## Mg₂AsBr [No. 166], ε_biax = +0.5% in the (101̄0) plane
GGA-PBE results
strain energy: 0.108 meV/atom
average in-plane stress (σxx + σyy)/2 (tensile > 0): 0.155 GPa

## ScInAl₂N₄ (scandium indium aluminum nitride) [No. 156], ε_biax = -0.75% in the (112̄0) plane
PET-MAD-S 1.6 (machine-learned potential) results
strain energy: 1.304 meV/atom
average in-plane stress (σxx + σyy)/2 (tensile > 0): -2.229 GPa

## Mg₃SeTe₂ [No. 156], ε_biax = +1% in the (0001) plane
r2SCAN+D4 results
strain energy: 1.375 meV/atom
average in-plane stress (σxx + σyy)/2 (tensile > 0): 0.741 GPa

## HgZnTe2 [R3m], +2.4% biaxial strain in the (11-20) plane
GGA-PBE results
strain energy: 7.821 meV/atom
average in-plane stress (σxx + σyy)/2 (tensile > 0): 1.596 GPa

## PbZrO3 [Amm2], +1.5% uniaxial strain along [010]
GGA-PBEsol results
strain energy: 1.715 meV/atom
uniaxial stress σ (positive in tension): 2.683 GPa

## InGaSe₂ (indium gallium selenide) [No. 164], ε_biax = +1.2% in the (0001) plane
PET-OMAD-S+D3(BJ) (machine-learned potential) results
strain energy: 2.083 meV/atom
average in-plane stress (σxx + σyy)/2 (tensile > 0): 1.082 GPa

## tetradymite-type Sb2SeTe2 [R-3m], +3% uniaxial strain along [11-20]
r2SCAN+D4 results
strain energy: 5.332 meV/atom
uniaxial stress σ (positive in tension): 1.821 GPa

## InYTe₂Cl₂, atomically thin sheet, biaxial in-plane strain ε = +4.8%
PET-OMAD-S (machine-learned potential) results
strain energy: 21.61 meV/atom
average in-plane stress (tensile positive): 1.281 N/m

## Cd₃HgTe₄ (cadmium mercury telluride) [No. 215], ε_biax = -1% in the (001) plane
PET-OMat-S+D3(BJ) (machine-learned potential) results
strain energy: 0.569 meV/atom
average in-plane stress (σxx + σyy)/2 (tensile > 0): -0.284 GPa

## wurtzite MgTe, ε_biax = -1% in the (0001) plane
PET-OMat-S (machine-learned potential) results
strain energy: 1.352 meV/atom
average in-plane stress (σxx + σyy)/2 (tensile > 0): -0.632 GPa

## Mg3ZnO4 [R-3m], -2.25% biaxial strain in the (10-10) plane, other dimensions held
rigid-ion Morse (force field) results
strain energy: 13.36 meV/atom
average in-plane stress (σxx + σyy)/2 (tensile > 0): -10.72 GPa

## VIn₂PO₈ [No. 38], under biaxial strain of +3.6% in the (001) plane, other dimensions fixed
rev-vdW-DF2 results
strain energy: 22.87 meV/atom
average in-plane stress (σxx + σyy)/2 (tensile > 0): 7.064 GPa

## InCuSSe [No. 160], uniaxial strain ∥ [112̄0]: +1%, transverse dimensions constant
GGA-PBE results
strain energy: 0.472 meV/atom
uniaxial stress σ (positive in tension): 0.905 GPa

## BiSbTe [No. 156], +3% axial strain in the [11̄00] direction
GGA-PBEsol results
remark: doubtful
strain energy: 3.472 meV/atom

## CsVBr₃ (cesium vanadium bromide) [No. 194], under biaxial strain of +4.5% in the (101̄0) plane, other dimensions fixed
SevenNet-l3i5 (machine-learned potential) results
remark: not the ground state
strain energy: 11.12 meV/atom
average in-plane stress (σxx + σyy)/2 (tensile > 0): 1.048 GPa

## CuLu₃S₃Te₂ [No. 189], ε_biax = -1.5% in the (101̄0) plane
MACE-MPA-0 (machine-learned potential) results
strain energy: -1.501 meV/atom
average in-plane stress (σxx + σyy)/2 (tensile > 0): -0.222 GPa

## NbTa₂CN₂ [No. 6], +2.25% axial strain in the [010] direction
MACE-MPA-0 (machine-learned potential) results
strain energy: 7.620 meV/atom
uniaxial stress σ (positive in tension): 9.353 GPa

## Ga6PAs5 [Cm], -1.5% biaxial strain in the (001) plane
MACE-MPA-0+D3(BJ) (machine-learned potential) results
strain energy: 5.264 meV/atom
average in-plane stress (σxx + σyy)/2 (tensile > 0): -2.561 GPa

## Ag₂InSn intermetallic [No. 123], ε_biax = +1% in the (001) plane
PET-MAD-S 1.6 (machine-learned potential) results
strain energy: 1.269 meV/atom
average in-plane stress (σxx + σyy)/2 (tensile > 0): 0.935 GPa

## Ga₃AlO₆ (gallium aluminum oxide) [No. 8], under biaxial strain of +3% in the (001) plane, other dimensions fixed
GGA-PBEsol results
strain energy: 20.47 meV/atom
average in-plane stress (σxx + σyy)/2 (tensile > 0): 11.06 GPa

## Sn₇Si₅ (tin silicide) [No. 156], -2.4% axial strain in the [112̄0] direction
GFN1-xTB (tight binding) results
strain energy: 2.329 meV/atom
uniaxial stress σ (positive in tension): -0.809 GPa

## CoCuTe₄ (cobalt copper telluride) [No. 14], ε_biax = -1.5% in the (001) plane
PET-OMAD-S (machine-learned potential) results
strain energy: 4.093 meV/atom
average in-plane stress (σxx + σyy)/2 (tensile > 0): -2.037 GPa

## In₆P₃As₂Sb [No. 156], ε_biax = -1.5% in the (0001) plane
PW91 results
strain energy: 4.549 meV/atom
average in-plane stress (σxx + σyy)/2 (tensile > 0): -1.725 GPa

## Si₂AsP, atomically thin sheet, biaxial in-plane strain ε = -2%
SevenNet-l3i5 (machine-learned potential) results
strain energy: 6.264 meV/atom
average in-plane stress (tensile positive): -1.635 N/m